DFT results

MS0 gives Cu substituting for Pd (site 2 of 3) in La2Pd4AgSi3 (P-4m2) (1 in 16) (remark: doubtful: it includes the strain energy of another functional's geometry) a substitutional energy of 1.08 eV. HSE06 predicts that Ge substituting for As in AsS₂Sc₃ (C2/m) (1 in 5) has a substitutional energy of 1.05 eV. optB88-vdW gives B substituting for Ge (site 1 of 6) in SnGe11 (P-4m2) (1 in 44) (remark: doubtful: it includes the strain energy of another functional's geometry) a substitutional energy of 1.02 eV. r²SCAN+rVV10 gives Cs substituting for K in cubic potassium hexafluoromanganate(IV) (1 in 8) a substitutional energy of 0.15 eV. r²SCAN+SOC gives W substituting for Nb in Ta5NbRh2 (P-4m2) (1 in 4) a substitutional energy of 0.54 eV. PET-MAD-S 1.6 (machine-learned potential) gives S substituting for C (next to 1 Cr and 5 Mo) in Mo5CrC6 (Imm2) (1 in 12) a substitutional energy of 0.01 eV. r2SCAN predicts that In substituting for Ge in Co2AlGe (P4/mmm) (1 in 8) (remark: doubtful: the cells may be in different spin or electronic states, so their differences needn't come from the stated change) has a substitutional energy of -1.00 eV. r²SCAN+rVV10 gives Sn substituting for Al in Cu3AlTe4 (P-43m) (1 in 4) (remark: doubtful) a substitutional energy of 1.29 eV. r²SCAN+D3(BJ) gives Zn substituting for In (next to 1 In and 3 Te) in In₂SeTe (P6̄m2) (1 in 16) a substitutional energy of 0.67 eV. r2SCAN gives Cu substituting for Pd (site 5 of 5) in MnPd12Au3 (P4/mmm) (1 in 24) a substitutional energy of -0.16 eV. r²SCAN-L predicts that Sc substituting for Zr in ZrCuGa (F-43m) (1 in 8) (remark: doubtful: it includes the strain energy of another functional's geometry) has a substitutional energy of 0.22 eV. optB88-vdW predicts that Ge substituting for Sb in CaCu₂O₄Sb₂Se₂ (C2/m) (1 in 8) (remark: doubtful: it includes the strain energy of another functional's geometry) has a substitutional energy of -0.10 eV. HSE06 gives B substituting for C (site 3 of 3) in C₅GeSi₆ (C222) (1 in 20) (remark: doubtful: it includes the strain energy of another functional's geometry) a substitutional energy of 0.96 eV. PBEsol predicts that Zr substituting for Y in PtRhSi₂Y (Cmme) (1 in 6) has a substitutional energy of 0.99 eV. PET-MAD-S 1.6 (machine-learned potential) predicts that Hf substituting for Y (5-fold site) in Co₂SiY₅ (Fmmm) (1 in 20) has a substitutional energy of 0.28 eV. LDA predicts that Cu substituting for Au in AuPd₂Se₃ (P3̄m1) (1 in 6) (remark: doubtful: it includes the strain energy of another functional's geometry) has a substitutional energy of 0.34 eV. PET-MAD-S 1.6+D3(BJ) (machine-learned potential) gives Sb substituting for Te (site 2 of 3) in Mo₄S₂Se₃Te₃ (P1) (1 in 6) a substitutional energy of 0.67 eV. r2SCAN predicts that Al substituting for Mo (site 1 of 3) in Mo₃S₃Se₅V (P3m1) (1 in 9) (remark: doubtful: it includes the strain energy of another functional's geometry) has a substitutional energy of 2.75 eV. r2SCAN gives Zn substituting for Cu (10-fold site) in Ir2Cu3Al5 (C2/m) (1 in 12) a substitutional energy of 0.11 eV. AM05 gives Mo substituting for Co in CoTa₂ (I4/mcm) (1 in 8) (remark: doubtful: it includes the strain energy of another functional's geometry) a substitutional energy of 2.22 eV. r2SCAN predicts that Sb substituting for Te in Hg₃Se₂Te (Cc) (1 in 6) has a substitutional energy of 1.06 eV. r2SCAN predicts that Pb substituting for Ta in In₂NbSe₆Ta₂ (C2) (1 in 6) (remark: doubtful: the cells may differ in a second way, such as a distortion that only some of them made, so their differences needn't come from the stated change) has a substitutional energy of 3.26 eV. optB88-vdW gives I substituting for Te (site 2 of 7) in CdHg₆Te₇ (Cm) (1 in 21) (remark: doubtful: it includes the strain energy of another functional's geometry) a substitutional energy of -0.37 eV. r2SCAN predicts that Pb substituting for Al in Al2O3 (Pbcn) (1 in 16) has a substitutional energy of 8.52 eV. r2SCAN predicts that Sb substituting for Fe in Heusler Co₂FeGa (1 in 8) (remark: doubtful: it includes the strain energy of another functional's geometry) has a substitutional energy of 1.66 eV. r2SCAN predicts that As substituting for Ge (site 6 of 9) in Ge9Si7 (P3m1) (1 in 27) has a substitutional energy of 0.61 eV. LDA gives Ga substituting for Hg in KHgC2N2I (Cmcm) (1 in 6) (remark: doubtful: it includes the strain energy of another functional's geometry) a substitutional energy of 0.38 eV. LDA gives Se substituting for Te (site 1 of 2) in Cu₂SSiTe₃Zn (Cm) (1 in 12) (remark: doubtful: it includes the strain energy of another functional's geometry) a substitutional energy of -0.34 eV. r2SCAN predicts that Mg substituting for Ta in tantalum diboride (TaB₂) (P3̄m1) (1 in 18) has a substitutional energy of 0.29 eV. HSE06 predicts that Se substituting for O (3-fold site) in K₂Li₂O₄Rh (C2/m) (1 in 16) (remark: doubtful: it includes the strain energy of another functional's geometry) has a substitutional energy of 2.68 eV. r2SCAN gives S substituting for Se (6-fold site) in O₂Se₃Y₄ (C2/m) (1 in 9) a substitutional energy of -0.66 eV. SevenNet-0 (machine-learned potential) gives Pb substituting for In in Ga₂InN₃ (Pmn2₁) (1 in 4) a substitutional energy of 1.68 eV.